Simulation summary

Q: What does r2SCAN ΔSCF give for a Si-on-Hf antisite next to a B substitutional on Si in zircon-type hafnium(IV) silicate (charge -1, atom: Si with 5 O at 1.70 to 1.91 Å, part of the defect) (remark: such values missed their lab check; the frozen core may make Si's shifts 10 to 20% too large)?
A: The core-level Si 2p binding-energy shift (relative to the perfect crystal) is 1.52 eV, the initial-state part of the Si 2p shift (relative to the perfect crystal) is 1.82 eV and the final-state (screening) part of the Si 2p shift (relative to the perfect crystal) is -0.30 eV.

Q: What does PBEsol ΔSCF on HSE06 geometries give for a Si atom (bonded to 1 F at 1.59 Å, 1 O at 1.64 Å and 2 Si at 2.33 to 2.37 Å; bonded to the added F; 0.8 Å into the Si from the interface) at a regular Si-Si bond with added 2 F (charge 0; 1.1 Å into the amorphous SiO2 from the interface) in a stack of (001)Si/SiO₂ structure (remark: atoms' shifts narrowly missed their lab check; one small model of the interface; atoms move off their sites; the frozen core made Si's shifts 12% too large in test molecules)?
A: The core-level Si 2p binding-energy shift (relative to the same atom without the defect) is 0.89 eV, the initial-state part of the Si 2p shift (relative to the same atom without the defect) is 0.61 eV and the final-state (screening) part of the Si 2p shift (relative to the same atom without the defect) is 0.28 eV.

Q: What does r2SCAN ΔSCF on HSE06 geometries give for a Si atom (bonded to 4 O at 1.60 to 1.64 Å; 6.0 Å from the defect's centre; 3.5 Å into the amorphous SiO2 from the interface) at interstitial H (charge +1; 0.1 Å into the amorphous SiO2 from the interface) in a stack of nitrided SiO2 on 4H-SiC(11-20) (remark: atoms' shifts narrowly missed their lab check; one small model of the interface; the frozen core made Si's shifts 12% too large in test molecules; includes this model's interface dipole)?
A: The core-level Si 2p binding-energy shift (relative to the mean line inside the 4H-SiC without the defect) is 3.33 eV.

Q: What does PBEsol ΔSCF on HSE06 geometries give for a Si atom (bonded to 1 O at 1.78 Å and 2 Si at 2.36 to 2.37 Å; 0.0 Å from the defect's centre; 0.3 Å into the Si from the interface) at a Si dangling bond (backed by two Si and one O) (charge -1; 0.3 Å into the Si from the interface) in a stack of (001)Si/HfSiO₄ structure (remark: atoms' shifts narrowly missed their lab check; one small model of the interface; the frozen core made Si's shifts 12% too large in test molecules)?
A: The core-level Si 2p binding-energy shift (relative to the same atom without the defect) is -1.24 eV, the initial-state part of the Si 2p shift (relative to the same atom without the defect) is -0.83 eV and the final-state (screening) part of the Si 2p shift (relative to the same atom without the defect) is -0.41 eV.